At the r2SCAN on HSE06 geometries level, a vacancy of Al in θ-Al2O3 (C2/m) (charge -2, spin 1/2, on the Al site with 4 O at a mean 1.77 Å, about Cs symmetry) shows a N↑ − N↓ summed over all Al atoms of -0.01 electrons and a N↑ − N↓ summed over all O atoms of 1.01 electrons.

At the HSE06+D3(BJ)//r2SCAN+rVV10 level, a cluster of 6 silver atoms on a (0001)-oriented 4H-SiC substrate passivated with one H per uppermost Si atom (most stable configuration found, no reaction with the surface) (remark: the same calculation in r2SCAN+rVV10 missed its lab check; a larger cell may hold a lower, longer shape) shows an average adatom–adatom binding energy per atom of the cluster, isolated-adatom reference (positive = attractive) of 1.23 eV, an average energy per atom needed to remove all atoms of the cluster from the surface to vacuum as free atoms of 1.61 eV and an energy to split into supported clusters of 4 and 2 atoms of 1.95 eV.

According to r2SCAN+rVV10//rev-vdW-DF2, the reaction CH3N(CH2)CH2CH(CH3)O* → CH3CH(O)CH2N(CH2)CH2* + H* on Ni-terminated δ-Ni2Si(100) (axes b < a < c) (remark: the same calculation in rev-vdW-DF2 missed its lab check) has an E_a from the adsorbed reactant of 0.70 eV.

According to r2SCAN+rVV10//rev-vdW-DF2, the reaction Ti(N(CH3)2)2(NH3)Cl2* → Ti(N(CH3)2)2(HCl)(NH2)Cl* on N/Ti-terminated TiN(100) (remark: the same calculation in rev-vdW-DF2 missed its lab check; probably too high; no saddle, and the path may rise further) has a barrier along the proposed path, relative to the adsorbed reactant of 3.13 eV.

According to r2SCAN meta-GGA, an O atom (bonded to 3 In and 1 Zn; 3.99 Å from the defect) at an O vacancy holding one H (charge -1; as H on metal; the missing O was bonded to 2 Ga and 1 Zn; nearest metals Zn at 1.4 Å, Ga at 1.4 Å, Ga at 2.0 Å, Zn at 3.4 Å and Zn at 3.7 Å) in InGaZnO4 (amorphous, quench rate = 3 K/ps) (remark: not checked against measurements; a learned potential made the glass; it may ionize in a larger cell; metals trap two of the electrons, and in HSE06 such forms are almost never as stable as charge +1; without the cell's charged background, about 0.2 eV higher per unit of positive charge; with the core hole its sign may differ) has an initial-state contribution to the O 1s binding energy shift from the average over O atoms in the defect-free film of 0.30 eV and an O 1s binding energy shift without final-state effects, relative to the same atom in the absence of the defect of -0.05 eV.

At the r2SCAN+rVV10 level, an S vacancy near the interface of amorphous SiO2 on monolayer MoS2 (1.5 Å into the monolayer MoS2 from interface 2, at a site bonded to 3 Mo) (remark: one site in one model; a nearby site is lower; the defect moves or rebonds away from this site; not converged with the cell's size; a broken-symmetry spin state; the same calculation in HSE06 missed its lab check) shows a U_eff = E(q+1) + E(q−1) − 2E(q) at q = 0 of 1.50 eV and a U_eff = E(q+1) + E(q−1) − 2E(q) at q = -1 of 0.34 eV.

At the GGA-PBEsol level, the solute In on the (100) surface of Cu (Fm-3m) (unreconstructed, with the step along [011], on the vicinal (9 -1 1) surface with terraces 11.4 Å wide, one In per 7.6 Å of step, with In in place of a step-edge Cu atom) (remark: converged only to about 0.04 eV) shows a ΔΦ relative to the clean surface of -0.03 eV.

According to HSE06//r2SCAN+rVV10, the reaction OH(surface) + 1/2 Cl2(g) → Cl(surface) + 1/2 O2(g) + 1/2 H2(g) on rearranged form of amorphous SiO2 with OH, after replacing 2.8 OH per nm² by Cl (1.45 nm² cell) (remark: not checked against measurements; a rebuilt layer, which a real surface needn't reach; one patch of a glass that a learned potential made) has a mean ΔE_rxn from zero up to this coverage of 1.84 eV.

According to GGA-PBEsol, wurtzite-type Al0.75Sc0.25N with gallium substituted on 16.7% of the cation sites ((0001) thin film, in-plane biaxial strain +3%, one Al28Sc12Ga8N48 quasirandom supercell, homogeneous ferroelectric switching along the path through the planar h-BN-like configuration) has a half the switched polarization along c of 98.9 μC/cm2.

According to r2SCAN+rVV10, wurtzite GaN with Zn on 18.8% of the cation sites and compensating vacancies on 6.25% of the N sites (stress-free, one quasi-random Ga39Zn9N45 cell, lowest unconstrained path found for polarization reversal in 48 formula units) (remark: not checked against measurements) has a transition-state energy for polarization switching, relative to the initial polar state of 96.7 meV per formula unit.

At the B2GP-PLYP-D3(BJ)//ωB97X-D3(BJ) level, the gas-phase dissociative electron attachment e⁻ + SiF3(OMe) → SiF3 + OCH3⁻ (remark: not checked against measurements) shows a reaction threshold energy from thermochemistry at 0 K of 3.87 eV.

At the scalar-relativistic r2SCAN level, the Tl–Bi pair (neutral atoms, isolated) (putative electronic ground state) shows a HOMO level at 1.6 Å separation of -5.80 eV, a HOMO level at 1.8 Å separation of -5.49 eV, a HOMO level at 2 Å separation of -5.24 eV, a HOMO level at 2.2 Å separation of -4.93 eV, a HOMO level at 2.4 Å separation of -4.64 eV and a HOMO level at 2.6 Å separation of -4.39 eV.

At the transition-state theory on rev-vdW-DF2//r2SCAN+rVV10 level, the reaction Mo(NtBu)2(NMe2)2 → Mo(NtBu)2(NMe2)* + NMe2* (Mo(NtBu)2(NMe2)2 = bis(tert-butylimido)bis(dimethylamido)molybdenum) on bare (111) face of platinum (1.07 nm² supercell, gas pressure 10 Pa) (remark: this method missed its lab check on sticking probabilities; its electronic state is in doubt; the saddle may be that of another motion) shows a log10 of the surface reaction rate constant relative to the adsorbed state, k in s⁻¹, T = 250 °C of 9.8.

At the r2SCAN+rVV10 level, a surface Mo atom (bonded to 10 Mo, and to O and Si of the adsorbate; 0.1 Å above the adsorbate-free surface's top heavy atom) beside intact adsorbed Si(OEt)4 on adsorbate-free Mo (110) facet (0.89 nm⁻² coverage) (remark: partly dissociated, with a bond stretched by over 18%) shows a shortest Mo–Mo bond length of 2.69 Å, a length of the longest molybdenum–molybdenum bond of 3.21 Å, a bond length between surface Mo and adsorbate O of 2.38 Å and a bond length between surface Mo and adsorbate Si of 2.58 Å.

At the r2SCAN+rVV10 level, an isolated slab with 6 metal-atom layers built from bulk P21/c ZrO2 in the (110) orientation (clean surface) (remark: not checked against measurements; the k-mesh can miss a band edge) shows a depth of the bulk conduction band minimum below the mean vacuum level of the two faces of 1.92 eV.

According to HISS + transition-state theory with r2SCAN prefactors, H interstitial in amorphous Ga-Zn-O (Ga:Zn = 2:1) (mean over samples) (remark: a learned potential made the glass; the activation energy is too high, to judge by measurements) has an effective activation energy of defect diffusion, charge state +1, 100 to 400 °C of 1.37 eV.

According to r2SCAN+rVV10, NH3 adsorbed on hydroxylated anatase TiO2(001), with 4.7 terminal OH per nm² (coverage 0.78 per nm², intact) (remark: not checked against measurements; the real surface's reconstruction is left out; at best metastable, as a reacted form is lower in r2SCAN+rVV10) has an adsorption energy, defined as E(adsorbate/surface) − E(surface) − E(free adsorbate) of -0.87 eV.

According to RPBE//rev-vdW-DF2, O(ads) on Ni(111) (remark: the same calculation in rev-vdW-DF2 missed its lab check) has an E_form using H2O gas and H2 gas as references of 0.36 eV.

According to r2SCAN+rVV10, CH2F2 adsorbed on the clean C54 TiSi2(001) surface (molecularly adsorbed at 0.64 per nm²) (remark: the thin slab distorts; the surface is metastable, as it has a lower form) has a shortest adsorbate–surface F–Ti distance of 2.22 Å, a largest change in carbon-fluorine bond length on adsorption of 0.055 Å and a largest change in carbon-hydrogen bond length on adsorption of -0.003 Å.

At the CCSD(T)//ωB97X-D3(BJ) level, the reaction NbO(NH2)3(g) + e⁻ → Nb(NH2)3⁺(g) + O(g) + 2e⁻ (remark: not checked against measurements; some of this molecule's thresholds have a large triples correction; a structure keeps a stray imaginary mode) shows a reaction threshold energy from thermochemistry at 0 K of 13.82 eV.

According to r2SCAN on r2SCAN+rVV10 geometries, a surface Rh atom (bonded to 9 Rh, and to S of the adsorbate; 0.1 Å above the adsorbate-free surface's top heavy atom; one of 2 alike) beside reacted BuSH (split into C4H9S (on Rh) and H (on Rh)) on bare Rh(111) (coverage 1.01 per nm²) (remark: other products may be lower) has a ground-state Bader charge of Rh of 0.01 e and a final-state Bader charge of Rh, including the core-hole charge of -0.10 e.

According to r2SCAN ΔSCF, an O atom (of a hydroxyl; neighbours In at 2.16 Å (which has 5 O), In at 2.18 Å (5 O); H at 0.982 Å; 0.98 Å from the defect) at an O vacancy holding two H (charge +2; as one H on metal and a hydroxyl; the missing O was bonded to 3 In and 1 Ga; nearest metals In at 2.2 Å, In at 2.2 Å, In at 2.3 Å, Ga at 2.4 Å and In at 3.1 Å) in amorphous In-Ga-Zn oxide (In:Ga:Zn = 4:1:1) (remark: a learned potential made the glass; without the cell's charged background, about 0.2 eV higher per unit of positive charge) has an O 1s binding energy relative to the average for oxygen in the defect-free film of 1.24 eV.

At the r2SCAN+rVV10//rev-vdW-DF2 level, the reaction SiHN(CH3)2* → SiN(CH3)2* + H* on Si-terminated hexagonal MoSi2(10-11) (remark: the same calculation in rev-vdW-DF2 missed its lab check) shows an E_a from the adsorbed reactant of 0.99 eV.

According to scalar-relativistic CCSD(T), the Ru–Te pair (neutral atoms, isolated) (lowest state found, referenced to the free atoms) (remark: not checked against measurements) has an interatomic potential at 1.6 Å of 16.83 eV, an interatomic potential at 1.8 Å of 4.652 eV, an interatomic potential at 2 Å of -0.391 eV and an interatomic potential at 2.2 Å of -2.458 eV.

According to r2SCAN + T-matrix and Boltzmann transport, H_i in c-BN (charge-neutral, 1 unpaired spin) (remark: this method missed its lab check; leaves out scattering by the defect's spin or reorientation) has a defect concentration for a 10% reduction in lattice thermal conductivity at 300 K of 1.5e+19 per cm³ and a defect concentration for a 50% reduction in lattice thermal conductivity at 300 K of 2.6e+20 per cm³.

At the HSE06 on r2SCAN+rVV10 geometries level, 6 ML WSe2 with layer sequence (AbA)(BcB)(CaC)(AbA)(BcB)(CaC) (stacking order: bottom → top, anions: uppercase) (remark: not checked against measurements) shows a fraction of the CBM state localized on layer 5 from the bottom of 3 % and a fraction of the CBM state localized on layer 6 from the bottom of 1 %.

According to harmonic transition-state theory on optB88-vdW//rev-vdW-DF2, RuF3(ads) → RuF2(ads) + F(ads) on the Ru(0001) surface (remark: the same calculation in rev-vdW-DF2 missed its lab check on barriers) has a log10 of the rate constant of the forward reaction in s⁻¹ at 200 °C of 8.9, a log10 of the rate constant of the forward reaction in s⁻¹ at 300 °C of 9.7, a log10 of the rate constant of the forward reaction in s⁻¹ at 400 °C of 10.3 and a lg(k_rev/s⁻¹) at 300 °C, site-normalised, unit coverages of 9.0.

At the a collision-limit estimate on CCSD(T)//PBE0-D3(BJ) level, the gas-phase reaction CaCp2 → CaCp + Cp (remark: not checked against measurements) shows a log₁₀ of the upper-bound high-pressure-limit rate coefficient in s⁻¹ at 200 °C of -24.2, a log₁₀ of the upper-bound high-pressure-limit rate coefficient in s⁻¹ at 300 °C of -16.6 and a log₁₀ of the upper-bound high-pressure-limit rate coefficient in s⁻¹ at 400 °C of -11.2.

According to r2SCAN ΔSCF on r2SCAN+rVV10 geometries, a C atom (in C6H6N; bonded to H and 2 C; one of 5 alike) of the adsorbed product of the step OH* + aniline → NHPh* + H2O on MgO with a hydroxylated (111) face carrying bridging OH at an areal density of 13.1 nm⁻² (1.09 nm⁻² coverage) (remark: not checked against measurements; the product may have lower forms) has a core-level C 1s binding-energy shift (relative to C bonded to H and 2 C in gaseous aniline, 1.39 and 1.40 Å from its heavy neighbours) of -2.81 eV, an initial-state part of the C 1s shift (relative to C bonded to H and 2 C in gaseous aniline, 1.39 and 1.40 Å from its heavy neighbours) of -1.67 eV and a final-state (screening) part of the C 1s shift (relative to C bonded to H and 2 C in gaseous aniline, 1.39 and 1.40 Å from its heavy neighbours) of -1.14 eV.

According to r2SCAN on r2SCAN+rVV10 geometries, the adsorbed product of the step Ru(EtCp)2 → C14H17Ru* + H* (Ru(EtCp)2 dissociates at a C-H bond of an ethyl's CH3) on Ir(111)-(2×2) with 0.25 ML of O in fcc sites (0.98 nm⁻² coverage) (remark: the product may have lower forms) has a post-adsorption work function φ of 4.49 eV.

According to GGA-PBEsol, t-phase Hf0.5Zr0.5O2 (P42/nmc) with 9.38% Cd (cation-site basis) and 4.69% compensating O vacancies (O-site basis) (fully relaxed, single Zr15Hf14Cd3O61 SQS) (remark: not checked against measurements; the tetragonal cell is distorted, and is tetragonal only on average) has a pseudocubic short-axis length of 5.092 Å, an intermediate axis length of the pseudocubic unit cell of 5.104 Å and a largest pseudocubic lattice parameter of 5.120 Å.

At the r2SCAN+rVV10 level, one Ni atom on free-standing pristine monolayer 1T-ZrS2 (at the transition state for passing through) shows an energy cost of deforming the sheet of 1.80 eV.